First-principles data

BaCaTi2O6 (Amm2) by HSE06 with spin-orbit coupling where it matters, averaged at 300 K, over all directions -> mean hole mass in HSE06 1.44 mₑ
Bi₅LaO₉ (Cm) by HSE06 with spin-orbit coupling where it matters, averaged at 300 K -> mean hole mass in HSE06 2.70 mₑ
AgGa2AsSe2 (I-4m2) by HSE06 with spin-orbit coupling where it matters, averaged at 300 K, over all directions -> mean hole mass in HSE06 0.41 mₑ
K2CuVS4 (Fddd) by HSE06 with spin-orbit coupling where it matters, averaged at 300 K, over all directions -> mean hole mass in HSE06 1.77 mₑ